Al$_{7}$Ga$_{2}$W$_{2}$ (space group #12), (010) surface, d$_{slab}$ = 8.1 Å | HSE06 (remark: doubtful: it includes the strain energy of another functional's geometry) | γ$_{surf}$ 1.41 J/m^2
TaIrZn2 (space group F-43m), Cu substituting for Zn (next to 4 Ir and 4 Zn), 1 in 16 | PBEsol | theoretical E$_{gap}$ (HOMO-LUMO) 0.000 eV
Au$_{2}$Nb$_{3}$ (space group #139), W$_{Nb}$ center (next to 2 Au and 12 Nb), with 6.67% tungsten | r2SCAN | a-axis lattice constant 3.389 Å | unit-cell edge length c 15.31 Å | average distance from the impurity site to the 14 nearest atoms 3.016 Å | volume change per atom -0.592 %
ordered Mg$_{2}$Si$_{0.25}$Sn$_{0.75}$ (space group #221), In$_{Sn}$ center, site fraction 1/6 | r2SCAN | substitution energy 0.72 eV
Sc5Bi (space group Cmmm), (100) surface, 8.9 Å film | GAM | theoretical E$_{g}$ 0.00 eV
Cd$_{2}$MgSSe$_{2}$ (space group #44), (100) surface, d$_{slab}$ = 12.6 Å | HLE17 | theoretical E$_{g}$ (direct) 2.544 eV
Cd2SnS4 (space group I-42m) | r2SCAN | orientationally averaged effective hole mass (harmonic average) 1.100 m₀
ordered Mg$_{2}$Si$_{0.25}$Ge$_{0.75}$ (space group #221), P$_{Ge}$ center, site fraction 1/6 | BEEF-vdW | substitution energy -0.36 eV
Al3PAs2 (space group I-4m2), neutral P interstitial, 30-atom cell | HSE06 | theoretical largest gap near E$_{F}$ 0.676 eV | theoretical E$_{gap}$ (HOMO-LUMO) 0.477 eV | net magnetic moment of the simulation cell (spin only) 1 Bohr magnetons | largest atomic spin magnetic moment 0.207 Bohr magnetons
3R-copper indium oxide, As$_{In}$ center, site fraction 1/7 | r2SCAN | theoretical largest gap near E$_{F}$ 1.494 eV | theoretical E$_{gap}$ (HOMO-LUMO) 1.494 eV
MgB$_{4}$ (magnesium tetraboride) (space group #62), (001) surface, d$_{slab}$ = 14.8 Å | HSE12s | electron work function 3.69 eV
GaIn$_{2}$Sr$_{4}$ (space group #166), (10$\bar{1}$1) surface, d$_{slab}$ = 9.5 Å | WC | electron work function 2.72 eV
BaNi2Si (space group R-3m), (11-20) surface, 12.0 Å film | MACE-MPA-0 (machine-learned potential) | γ$_{surf}$ 0.97 J/m^2
TlHgInBr5Cl (space group P1) | r2SCAN | orientationally averaged effective hole mass (harmonic average) 0.930 m₀ | polycrystalline shear modulus in the Voigt-Reuss-Hill approximation 3.98 GPa | E$_{Hill}$ 10.92 GPa | Poisson's ratio (Hill) 0.371 | polycrystalline longitudinal sound velocity 1.951 km s⁻¹ | transverse elastic wave velocity in the polycrystal 0.884 km s⁻¹
TiPdNi4 (space group F-43m), neutral Ni vacancy, 24-atom cell | r2SCAN | mean radial displacement of the defect's first coordination shell (positive outward) -0.071 Å | largest atomic shift in the host crystal 0.085 Å
IrSc$_{3}$Y$_{3}$Te$_{2}$ (space group #157), Ir$_{i}^{0}$ center, supercell size: 27 atoms, reference: pure elements | r2SCAN | formation energy E$_{f}$ -0.21 eV